DFT results

r²SCAN+rVV10 run on Ni₃VP₃ in C2/m finished: formation energy per atom = -0.53 eV per atom
r²SCAN run on In₂ZnSiN₄ in P2₁/c finished: formation energy per atom = -0.46 eV per atom
r²SCAN run on PbTa₂Se in P4/nmm finished: formation energy per atom = -0.38 eV per atom
r²SCAN run on W₆Ta₅Hf₂ in R3̄m finished: shear modulus = 85 GPa, tensile modulus = 227 GPa
r²SCAN run on AlAg₃Ge₂ in P6₃/mmc finished: formation energy per atom = 0.18 eV per atom
r²SCAN run on BiAgF₄ in I4₁/amd finished: atomic volume = 15.1 Å^3/atom
r²SCAN run on Cr₆B in Cmcm finished: maximum local magnetic moment = 2.46 μB, magnetization = 0.00 T, abs(P(EF)) = 0.00 %
r²SCAN run on AlPtMn₂ in Pnma finished: total magnetic moment per atom = 0.00 Bohr magnetons per atom
r²SCAN run on IrMnLa₂N₄ in P2₁/m finished: ρ = 8.04 g/cc, decomposition energy ΔEd (compound minus competing phases) = 169 meV atom⁻¹, cohesive energy = 5.52 eV per atom, total DOS at the Fermi energy = 0.24 per eV per atom
derived from DFT (r²SCAN) run on MoNa₃O₅ in I4/mmm finished: band gap of the r2SCAN starting point for G0W0 = 2.18 eV
r²SCAN run on CuIrSi₂ in Pmn2₁ finished: ρ = 9.35 g/cc, decomposition energy ΔEd (compound minus competing phases) = 145 meV atom⁻¹, cohesive energy = 5.41 eV per atom, total DOS at the Fermi energy = 0.33 per eV per atom
r²SCAN run on CoAlO3 in P63/mmc finished: total magnetic moment per atom = 0.00 Bohr magnetons per atom
r²SCAN run on Si₂O₃Se in Ima2 finished: ρ = 2.67 g/cc, decomposition energy ΔEd (compound minus competing phases) = 57 meV atom⁻¹, cohesive energy = 5.74 eV per atom
r²SCAN run on NiTiP in Pnma finished: atomic volume = 12.3 Å^3/atom
PBEsol+DMFT at 600 K with a fixed double counting run on Cr₃TeSe₂ in P6₃/mmc finished: relative DMFT spectral weight of the magnetic ions at the poorer gap edge (taken as 0 for no gap or a gap set by a wide band) = 0.00 %, site-averaged persistent magnetic moment μ_Cr in DMFT = 4.06 μB
r²SCAN run on Al2Ge3N4 in Pca21 finished: atomic volume = 13.3 Å^3/atom
r²SCAN+rVV10 run on V2OS3 in C2/m (remark: the magnetic order is undecided) finished: maximum local magnetic moment = 1.05 μB, magnetization = 0.24 T, abs(P(EF)) = 54 %, min(E_non-FM) − EFM = 3 meV per magnetic atom
PBEsol+DMFT at 600 K with J = 0.2 eV run on VTi₃Mg₄N₈ in P6₃/mmc, j: 0.2, double counting: following, bands: pbesol, kelvin: 600 finished: relative DMFT spectral weight of the magnetic ions at the poorer gap edge (taken as 0 for no gap or a gap set by a wide band) = 0.00 %
PBEsol run on HgAgCaNaAs₂ in P2₁/m finished: ρ = 6.67 g/cc, decomposition energy ΔEd (compound minus competing phases) = 27 meV atom⁻¹, total DOS at the Fermi energy = 0.02 per eV per atom
r²SCAN run on GeSi₂O₂ in C2 finished: calculated minimum direct band gap = 1.59 eV
r²SCAN run on MoFe3Al6Si2 in P4/mmm, (111) surface finished: surface energy γ = 1.78 J/m²
r²SCAN+rVV10 run on SnCr₂Se₅ in P1̄ finished: maximum local magnetic moment = 2.96 μB, magnetization = 0.00 T, min(E_non-FM) − EFM = -8 meV per magnetic atom
r²SCAN run on Co₄Mn₃Hf(110) surface in Im3̄m finished: surface energy γ = 2.30 J/m²
r²SCAN+rVV10 run on TiRhAs in Pnma finished: shear modulus = 85 GPa, tensile modulus = 224 GPa